Q: What does r2SCAN+rVV10 give for a surface N atom (bonded to H and 3 Ti, and to Hf of the adsorbate; donating an H bond to Br; 0.1 Å above the adsorbate-free surface's top heavy atom; one of 3 alike) beside intact adsorbed HfBr4 on (111) face of TiN with NH filling all positions of the missing next nitrogen layer (coverage 1.08 per nm²) (remark: an idealized termination)?
A: The d(N–H) is 1.03 Å, the min. N-Ti bond distance is 2.05 Å, the largest bonded N–Ti distance is 2.17 Å, the length of the N-Hf bond to the adsorbed species is 2.37 Å and the H-to-acceptor separation in the H bond donated to bromine is 2.37 Å.

Task: estimate the rev-vdW-DF2 result for an ordered monolayer of the silanetriol C10H7F17O3Si (O-H* + R-Si(OH)3 → O-Si(OH)2R* + H2O, R = 1H,1H,2H,2H-perfluorodecyl) on Si(111), with one OH on each top Si atom (3.13 molecules per nm², 2 per cell) (remark: this kind of calculation missed its lab check; such changes were mostly too negative; the silanes aren't cross-linked).
Answer: change in work function after coating, taken as the vacuum-level step with band bending neglected 0.92 eV

Q: What does HISS give for Au_Zr in baddeleyite (O2Zr) (net spin 1 μB at charge -4 and 0 μB at charge -5) (remark: it has rearranged away from the named sites; one charge is never the lowest (negative U); an unsure charge correction; the host also self-traps holes; such values missed their lab check)?
A: The photoluminescence linewidth at 0 K for recombination of a valence-band hole with the defect in charge state -5 is 0.46 eV.

Q: What does rev-vdW-DF2 give for the reaction MoH2Cp2* → MoH2(Cp)* + (Cp)* on Mo(110) precovered with 10.3 CO per nm² (1.75 nm² cell) (remark: this method missed its lab check on clean surfaces' barriers; the saddle has no imaginary mode on a rigid slab)?
A: The ΔΔE_TS (covered − clean, each vs. gas phase) is 2.67 eV.

Task: estimate the HSE06+D3(BJ) result for Mo on Al's site near the interface of amorphous Al2O3 on monolayer MoS2 (2.0 Å into the amorphous Al2O3 from interface 1, at a site bonded to 4 O) (remark: one site in one model; the glass itself may hold the carrier; includes a wider rearrangement of the stack; the defect moves or rebonds away from this site; not converged with the cell's size; an unsure charge correction; this method missed its lab check).
Answer: energy separation from the monolayer MoS2 VBM up to the (+3/+2) transition level 0.40 eV, (+3/+2) transition level below the conduction band minimum of monolayer MoS2 1.72 eV, (+3/+2) charge transition level above the VBM of amorphous Al2O3 1.03 eV and E_CBM(a-Al2O3) − ε(+3/+2) 4.41 eV

Task: estimate the transition-state theory on RPBE-D3(0) on r2SCAN+rVV10 geometries result for one Cl atom on a free-standing graphene sheet with a double-vacancy defect (remark: not checked against measurements; bonds of the sheet break open; rough, by a factor of ten or more; no tunnelling).
Answer: lg(k_cross/s⁻¹) for the barrier through the sheet (from the landing site, 25 °C) -27.9 and lg(k_cross/s⁻¹) for the barrier through the sheet (from the landing site, 400 °C) -5.6

Task: estimate the HSE06 result for Sb_Al in ordered Ga0.875Al0.125As (space group F-43m, no. 216) (an ordered alloy) (remark: spin-orbit coupling matters here, and is left out).
Answer: E(2+/+) - E_VBM 0.86 eV, E_CBM - E(2+/+) 0.62 eV, E(+/0) - E_VBM 1.26 eV and E_CBM - E(+/0) 0.23 eV

Q: What does r2SCAN with HSE06 band edges give for Si_N in GaN (in the growth that favours it most, with chemical potentials relative to the elements of -1.24 eV for Si and -1.3 eV for N) (remark: an unsure finite-size correction; not checked against measurements)?
A: The E_form at the VBM (q = +3) is 3.29 eV.

Task: estimate the PBEsol result for the band of the bend of OH bonded to Si (mixed with the Si-O stretch of OH bonded to Si; motion of the slab's own bonds; the lower in wavenumber of 2 such; one mode per cell) at the reacting site before the step In-O-H* + HfCl4 → In-O-HfCl3* + HCl (earlier: InMe3 binds at O-H and loses Me as CH4, then H2O replaces the grafted group's Me with OH, releasing CH4 (twice)) on OH-terminated α-cristobalite SiO2(101) with 4.9 single Si-OH groups per nm² (1.6 nm² cell) (remark: such values missed their lab check in r2SCAN+rVV10).
Answer: ω_harm 874 cm^-1

Task: estimate the HSE06 result for N_O in HfO4Si (space group I41/amd, no. 141) (net spin 2 μB at charge +3 and 1 μB at charge +2, in a metastable form at charge +2) (remark: one charge is never the lowest (negative U); the same atoms are lower as another defect; the spin is unsure; such values missed their lab check).
Answer: 0 K emission peak width (FWHM) for capture of a CBM electron by the +3 charge state 0.64 eV

Q: What does r²SCAN give for the C_O-La_Hf complex in monoclinic HfO2 (on the O site with 3 Hf neighbours at a mean 2.08 Å, net spin 0 μB at charge +3 and 1 μB at charge +2) (remark: it has rearranged away from the named sites; this method missed its lab check)?
A: The E(3+/2+) - E_VBM is 2.19 eV and the E_CBM - E(3+/2+) is 2.40 eV.

Q: What does r2SCAN with HSE06 band edges give for interstitial Mn in luzonite Ga3AlAs4 (space group P-43m) (an ordered alloy) (remark: a lower state may be missing; less sure for a partly filled d or f shell)?
A: The E(2+/+) - E_VBM is 1.05 eV, the E_CBM - E(2+/+) is 0.62 eV, the E(+/0) - E_VBM is 1.49 eV and the E_CBM - E(+/0) is 0.18 eV.

Task: estimate the r²SCAN result for Ga migration by the interstitial mechanism in TiC (space group Fm-3m).
Answer: QTAIM (Bader) net atomic charge of Ga at the saddle point 0.70 e, μ(Ga) at the transition state 0 μB, relaxation volume at the saddle point 21.5 Å^3, shortest Ga-C interatomic distance at the saddle point 1.80 Å and shortest Ga-Ti interatomic distance at the saddle point 2.13 Å

Task: estimate the HISS result for the Ca_Ga-V_Ga complex in β-Ga2O3 (on the Ga site with 4 O neighbours at a mean 1.84 Å and the Ga site with 6 O neighbours at a mean 2.00 Å, net spin 2 μB at charge +2 and 1 μB at charge +1, in a metastable form at charge +2 and +1) (remark: one charge is never the lowest (negative U); the same atoms are lower as another defect; may be a broken-symmetry spin state; such values missed their lab check).
Answer: 0 K emission peak width (FWHM) for capture of a CBM electron by the +2 charge state 0.62 eV

Q: What does RPBE give for the B_i-V_Ti complex in Si2Ti (space group Fddd, no. 70) (in a hole beside the vacant site, with a the shortest axis and c the longest) (remark: not checked against measurements)?
A: The formation energy relative to that of off-center B on Ti's site is -0.84 eV, the E_f − E_f,min for B sites, Ti-rich limit bounded by zero native defect formation energy is 3.51 eV, the E_f − E_f,min for B sites, Si-rich limit bounded by zero native defect formation energy is 0.14 eV and the ΔEf relative to the most stable B site (midpoint chemical potentials) is 1.82 eV.

Task: estimate the r²SCAN result for Ru on Ge's site in rutile GeO2 (space group P42/mnm) (remark: the spin is unsure).
Answer: number of unpaired electrons in the +2 charge state 0.0, number of unpaired electrons in the 0 charge state 2, number of unpaired electrons in the -1 charge state 1, Ru local moment for q = 0 (PAW sphere) 1.49 μB and Ru local moment for q = -1 (PAW sphere) 0.84 μB

Q: What does r2SCAN+rVV10 give for Hf0.5Zr0.5O2:(Ge,Ti) in the polar Pca2₁ phase, on 3.12% and 3.12% of cation sites respectively (stress-free, one quasi-random Hf15Zr15GeTiO64 cell, uniform polarization reversal with the polar and spacer layers swapping roles)?
A: The mean anion displacement relative to the cations is 0.523 Å and the effective charge of an anion over its travel is -1.95 e.

Q: What does r²SCAN give for an O atom (bonded to 1 In and 3 Zn at 1.95 to 2.22 Å) in amorphous In-Zn oxide (In:Zn = 1:5) (defect-free, quenched sample 3) (remark: such values missed their lab check; a learned potential made the glass)?
A: The nuclear quadrupole coupling constant C_Q of ¹⁷O is -2.15 MHz and the ηQ is 0.26.

Task: estimate the LAK on r2SCAN geometries result for a Ga atom (bonded to 6 O; to 5 O without the defect; 2.32 Å from the defect) at interstitial H (charge -1; as a hydroxyl; nearest metals Ga at 2.3 Å, In at 2.6 Å, In at 2.7 Å, Ga at 2.7 Å and Ga at 2.7 Å) in amorphous InGaO_x (In/Ga = 1/1) (remark: such values missed their lab check; a learned potential made the glass; metals trap two of the electrons, and in HSE06 such forms are almost never as stable as charge +1; includes a lasting rearrangement of the glass; the sign means little, as η is near 1).
Answer: NQCC C_Q for Ga-71 12.8 MHz

Q: What does ωB97M-V//r2SCAN+rVV10 give for the reaction OH* + H2S → SH* + H2O (surface group's replacement) on hydroxylated anatase TiO2(001), with 4.7 terminal OH per nm² (1.28 nm² cell) (remark: not checked against measurements)?
A: The Ea from the adsorbed state is 0.84 eV, the TS energy vs. separated reactants is 0.45 eV, the reverse barrier from the adsorbed products is 0.38 eV and the overall energy barrier including desorption (largest rise from any state to a later one) is 1.07 eV.

Task: estimate the HSE06 result for interstitial H near the interface of nitrided SiO2 on Si(110) (0.5 Å into the amorphous SiO2 from interface 1, bonded to 1 N at charge +1, bonded to 1 Si at charge -1) (remark: one site in one model; the H stays a proton, with its electrons on the stack's own atoms; this method missed its lab check).
Answer: effective electron correlation energy, U_eff, of the defect in charge state 0 -0.59 eV

Task: estimate the r²SCAN result for ZrO2:(Sr,Nb) in the polar Pca2₁ phase, on 6.25% and 12.5% of cation sites respectively (stress-free, one quasi-random Zr26Nb4Sr2O64 cell) (remark: not checked against measurements).
Answer: bulk modulus (Voigt–Reuss–Hill average) 172 GPa and Hill-averaged shear modulus 87 GPa

Q: What does PBE0-D3(BJ)//ωB97X-D3(BJ) give for the gas-phase dissociative ionization e⁻ + Nb(SiMe3)F4 → Nb(SiMe3)F3 + F⁺ + 2 e⁻ (remark: not checked against measurements)?
A: The thermochemical threshold Eth(0 K) is 22.67 eV.

Task: estimate the DD-PBE0 + transition-state theory with r2SCAN prefactors result for interstitial O in amorphous In-Ga-Zn oxide (In:Ga:Zn = 1:2:1) (mean over sites) (remark: a learned potential made the glass; not checked against measurements; it may sooner change its charge at some sites; a lower hop is often missed).
Answer: log10 of the excess oxide-ion jump frequency per second via the lowest-barrier path, q = -2, at 100 °C 0.8, log10 of the excess oxide-ion jump frequency per second via the lowest-barrier path, q = -2, at 250 °C 4.4 and log10 of the excess oxide-ion jump frequency per second via the lowest-barrier path, q = -2, at 400 °C 6.4

Task: estimate the LAK on r2SCAN geometries result for a Zn atom (bonded to 4 O; 2.64 Å from the defect) at interstitial H (charge -1; as a hydroxyl; nearest metals Ga at 2.5 Å, In at 2.6 Å, Zn at 2.6 Å, Zn at 3.0 Å and In at 3.1 Å) in amorphous In-Ga-Zn oxide (In:Ga:Zn = 3:2:1) (remark: such values missed their lab check; a learned potential made the glass; it may ionize in a larger cell; metals trap two of the electrons, and in HSE06 such forms are almost never as stable as charge +1; includes a lasting rearrangement of the glass).
Answer: electric quadrupole interaction constant C_Q(⁶⁷Zn) 27.5 MHz

Q: What does rev-vdW-DF2 give for an ordered monolayer of the alkyne C12H5F17 (R-C≡CH → RCC* + ½ H2, R = 1H,1H,2H,2H-perfluorodecyl) on bare Ir(111) (3.14 molecules per nm², 2 per cell) (remark: not checked against measurements; a thicker slab probably binds a little more strongly)?
A: The monolayer formation energy per molecule from the uncoated substrate and the vapor (negative values favorable) is -2.45 eV and the SAM formation energy per area vs the unfunctionalized surface and gas-phase precursor (favorable when negative) is -7.7 eV/nm².

Task: estimate the r²SCAN result for the Al_Si-P_Si complex in zircon-type O4SiZr (charge 0, Cs symmetry).
Answer: mean P–O distance (defect P to 4 O neighbours) 1.538 Å and total spin magnetic moment 0 μB

Q: What does r2SCAN+rVV10 give for an M-phase (P21/c) HfO2 (-111) film with 6 layers of metal ions and vacuum on both sides (with 2 H2O taken up on each face, doped with 2 Y for Hf and 1 O vacancy per 44 Å² cell, dopants in the middle layers) (remark: not checked against measurements)?
A: The mean effective coordination number (ECoN) of Y is 6.35, the average bond length around yttrium is 2.260 Å, the average net Bader charge per Y atom is 2.24 e, the Y–Y nearest-neighbour separation is 3.53 Å, the min. V_O–Y spacing is 1.94 Å and the average change in bond vectors far from the dopants is 0.04 Å.

Task: estimate the PBEsol on r2SCAN geometries result for dissolved Mg in Ta2N (space group P-31m) (rich limits set by the pure elements or spontaneous vacancies, ignoring other compounds) (remark: not checked against measurements).
Answer: equilibrium interstitial diffusion activation energy Q in the Ta-rich limit, measured from its lowest-energy site 8.00 eV and equilibrium interstitial diffusion activation energy Q in the N-rich limit, measured from its lowest-energy site 9.59 eV

Task: estimate the PBEsol on HSE06 geometries result for the B_C-P_C complex in 4H-CSi (space group P63mc, no. 186) (4H polytype, charge +1, spin 1/2, on the quasi-cubic site of C and the quasi-cubic site of C, about C1 symmetry, nucleus: Si with 4 C at 1.88 to 1.90 Å, 4.76 Å from the atom with the most spin).
Answer: integrated spin magnetization in the atom's Voronoi volume 0.013 electrons

Task: estimate the PBEsol on rescaled r2SCAN geometries result for C_i diffusion in B2Hf (space group P6/mmm, no. 191) (remark: not checked against measurements).
Answer: activation energy for migration in the (001) plane neglecting zero-point energy 1.26 eV and migration energy Em within the (001) plane including r2SCAN ZPE 1.20 eV

Task: estimate the r2SCAN with HSE06 band edges result for Rh_Nb in rhombohedral LiNbO3 (space group R3c, no. 161) (in the growth that favours it most, with chemical potentials relative to the elements of -0.69 eV for Rh and -7.72 eV for Nb) (remark: a lower state may be missing; not checked against measurements).
Answer: E_form at the VBM (q = -3) 11.11 eV